Task: estimate the r2SCAN+U result for GaV2O4 (#141).
Answer: ωp 1.75 eV, rms band velocity at the Fermi level 3.11 ×10⁵ m/s, ρλ 50.6 ×10⁻¹⁶ Ω m², lowest Drude plasma frequency 0.06 eV, Drude plasma energy (maximum over directions) 2.15 eV and ρλ product along the best axis 33.8 ×10⁻¹⁶ Ω m²

Task: estimate the DFT-r2SCAN result for Pd2CuGa8 (#12).
Answer: ⟨q_Bader⟩(Pd) -0.80 e, ⟨q_Bader⟩(Cu) -0.14 e and ⟨q_Bader⟩(Ga) 0.22 e

Q: What does DFT-r2SCAN give for Ba4RhPd (#14)?
A: The average volume per atom is 42.9 Å^3/atom.

Task: estimate the DFT-HSE06 result for NaInO2 (R-3m).
Answer: calculated lowest direct bandgap 3.67 eV and calculated Eg (with SOC) 3.59 eV
Measurements on NaInO2 (R-3m) find a band gap of 3.9 eV (powder).

Task: estimate the DFT-HSE06 result for CuCoAs2O7 (#1).
Answer: calculated lowest direct bandgap 2.72 eV

Task: estimate the r2SCAN+rVV10 shifted to the HSE06 gap result for BaSn2GeBr8 (P2/m).
Answer: refractive index n along [010] at λ = 589 nm 2.36, n at 589 nm along the indicatrix axis 40° from the crystallographic c axis 2.43 and refractive index at 589 nm in a direction 41° from the a axis 2.49

Q: What does DFT-r2SCAN give for Pu2Pt2Sn (#127)?
A: The largest spin magnetic moment in an atom-centered sphere is 4.74 Bohr magnetons and the E(best non-AM order) − E(best AM order) is -36 meV per magnetic atom.

Q: What does DFT-r2SCAN give for Tl2U3HfO12 (R-3m)?
A: The thallium 6s occupation number per atom is 1.9, the centroid of the occupied Tl 6s PDOS (E_VBM = 0) is -3.01 eV, the thallium 6p occupation number per atom is 0.3, the centroid of the occupied Tl 6p PDOS (E_VBM = 0) is -2.28 eV, the uranium 6d occupation number per atom is 1.7 and the centroid of the occupied U 6d PDOS (E_VBM = 0) is -3.23 eV.

Task: estimate the DFT-HSE06 result for TmScGe2O7 (#5) (remark: 4f levels left out).
Answer: calculated lowest direct bandgap 5.98 eV

Task: estimate the DFT-r2SCAN result for ZrTi2O (#65).
Answer: width of the energy range where the principal components of Re ε differ in sign 0.00 eV and interband ε2 averaged over 800–2500 nm 29

Q: What does r2SCAN+rVV10 give for SrRhBi (#62)?
A: The electric field gradient Vzz at Sr is 1.75 ×10²¹ V/m², the EFG asymmetry parameter η at the Sr site is 0.16, the magnitude of e²qQ/h at the Sr site is 12.9 MHz, the highest zero-field quadrupole resonance frequency of the Sr nuclei is 2.14 MHz, the electric field gradient Vzz at Rh is 6.23 ×10²¹ V/m² and the EFG asymmetry parameter η at the Rh site is 0.17.

Task: estimate the DFT-r2SCAN result for Ba2RhSbO6 (#225).
Answer: barium 5p occupation number per atom 5.9, EF-referenced center of mass of the occupied Ba 5p partial DOS -11.21 eV, rhodium 4d occupation number per atom 7.3, EF-referenced center of mass of the occupied Rh 4d partial DOS -2.40 eV, antimony 5s occupation number per atom 0.6 and EF-referenced center of mass of the occupied Sb 5s partial DOS -9.30 eV

Task: estimate the r2SCAN+rVV10 result for Cs2NaTlBi2 (#72).
Answer: magnitude of e²qQ/h at the Bi site 663 MHz and highest zero-field quadrupole resonance frequency of the Bi nuclei 110 MHz

Q: What does DFT-r2SCAN give for CsKAuH3 (#194)?
A: The ab-plane hole mass is 3.8 m0 and the hole mass parallel to the c-axis is 1.8 m0.

Task: estimate the r2SCAN+rVV10 shifted to the HSE06 gap result for CsTlAg2Br4 (#23).
Answer: absorption threshold for vertical transitions at α = 1 μm⁻¹ 3.80 eV, calculated optical absorption onset relative to Eg 0.72 eV, absorption threshold for vertical transitions at α = 10 μm⁻¹ 4.16 eV, linear absorption coefficient (direct transitions, 589 nm) 0.00 per μm and ideal solar cell efficiency η (thickness L = 0.5 μm, direct absorption) 0.2 %

Task: estimate the DFT-r2SCAN result for BaAg2Al4 (#65).
Answer: modulus of rigidity (G) 19.7 GPa, Young's modulus E 53.1 GPa, Poisson's coefficient ν 0.35, calculated density 5.09 g/cm^3, bulk modulus B 58.7 GPa and universal elastic anisotropy (AU) 4.9

Q: What does DFT-r2SCAN give for Ca2Ag3In2 (#12) (remark: metallic, and in good metals electrons carry most of the heat)?
A: The Pugh's ductility index (B/G) is 3.85, the longitudinal acoustic velocity is 3.34 km/s, the shear wave velocity is 1.47 km/s, the mean sound speed is 1.66 km/s, the Debye temperature is 171 K and the κ_min is 0.42 W/m·K.

Task: estimate the DFT-r2SCAN result for TiCu2Zn3 (#123).
Answer: mean Bader atomic volume of titanium 12.1 Å³, mean Bader atomic volume of copper 12.8 Å³ and mean Bader atomic volume of zinc 14.3 Å³

Task: estimate the DFT-r2SCAN result for HoRuB4 (#55).
Answer: R at λ = 450 nm 44 %, R at λ = 550 nm 42 %, R at λ = 633 nm 43 % and R at λ = 650 nm 43 %

Task: estimate the r2SCAN+rVV10 result for C14H32B2MnO18 (#2).
Answer: ⟨q_Bader⟩(Mn) 1.61 e, ⟨q_Bader⟩(H) 0.49 e, ⟨q_Bader⟩(B) 2.31 e, ⟨q_Bader⟩(C) 0.12 e and ⟨q_Bader⟩(O) -1.32 e

Q: What does DFT-r2SCAN give for MgMn4GaC2 (#187)?
A: The imaginary part of the dielectric constant due to interband transitions at 0.5 eV is 34, the imaginary part of the dielectric constant due to interband transitions at 0.75 eV is 77, the imaginary part of the dielectric constant due to interband transitions at 1 eV is 36, the imaginary part of the dielectric constant due to interband transitions at 1.25 eV is 27, the imaginary part of the dielectric constant due to interband transitions at 1.5 eV is 25 and the imaginary part of the dielectric constant due to interband transitions at 2 eV is 19.

Q: What does DFT-r2SCAN give for GdRu2SiP (#107)?
A: The ⟨q_Bader⟩(Gd) is 1.64 e, the ⟨q_Bader⟩(Ru) is -0.68 e, the ⟨q_Bader⟩(Si) is 0.44 e and the ⟨q_Bader⟩(P) is -0.72 e.

Q: What does DFT-r2SCAN give for EuPtAl2Ge (#107)?
A: The mean Bader atomic volume of europium is 19.2 Å³, the mean Bader atomic volume of platinum is 34.3 Å³, the mean Bader atomic volume of aluminum is 8.4 Å³ and the mean Bader atomic volume of germanium is 27.4 Å³.

Q: What does DFT-HSE06 give for Tl3CaMn2Cl9 (P-3m1)?
A: The largest absolute integrated magnetization in any Mn atomic sphere is 4.44 Bohr magnetons.

Q: What does DFT-HSE06 give for C22H20F12HgN4P2 (#2)?
A: The calculated band-gap energy is 4.75 eV.

Q: What does r2SCAN shifted to the HSE06 gap give for Mg3HfTi2N6 (C2/m)?
A: The calculated optical absorption onset relative to Eg is 1.24 eV, the absorption threshold for vertical transitions at α = 10 μm⁻¹ is 2.98 eV, the linear absorption coefficient (direct transitions, 589 nm) is 0.00 per μm and the ideal solar cell efficiency η (thickness L = 0.5 μm, direct absorption) is 4.5 %.

Task: estimate the DFT-HSE06 result for PtRhF6 (#5).
Answer: largest absolute integrated magnetization in any Pt atomic sphere 0.55 Bohr magnetons

Q: What does DFT-r2SCAN give for Ga2SiF6 (#58)?
A: The Pugh's ductility index (B/G) is 2.39, the longitudinal acoustic velocity is 2.67 km/s, the shear wave velocity is 1.38 km/s, the mean sound speed is 1.55 km/s, the Debye temperature is 179 K and the κ_min is 0.46 W/m·K.

Q: What does r2SCAN+U give for LaCu3Ni4O12 (Im-3)?
A: The R at λ = 450 nm is 27 %, the R at λ = 550 nm is 25 %, the R at λ = 633 nm is 35 % and the R at λ = 650 nm is 34 %.

Q: What does r2SCAN+rVV10 shifted to the HSE06 gap give for KNpH2F8 (P-1)?
A: The refractive index in the long-wavelength limit is 1.49, the ε∞ is 2.23, the optical constant n at 589 nm is 1.50, the birefringence in the long-wavelength limit is 0.073, the birefringence at 589 nm is 0.075 and the Abbe number is 57.

Q: What does DFT-r2SCAN give for Pa8ZrS17 (#12)?
A: The ⟨q_Bader⟩(Pa) is 2.21 e, the ⟨q_Bader⟩(Zr) is 2.08 e and the ⟨q_Bader⟩(S) is -1.16 e.

Q: What does DFT-r2SCAN give for ScCo4Zn8 (#139)?
A: The saturation magnetic polarisation Js is 0.38 T and the spin polarisation at the Fermi level is 6 %.